Computed values

| Formula | Symmetry | Case | Theory | Calculated bandgap [eV] |
|---|---|---|---|---|
| MgLaCuP2 | P3m1 | - | PBE0 | 1.72 |
| ThAu2In | - | (110)-oriented film, ≈12 Å thick, Au → Ag substitution at the outermost Au sites | HSE06 | 0.00 |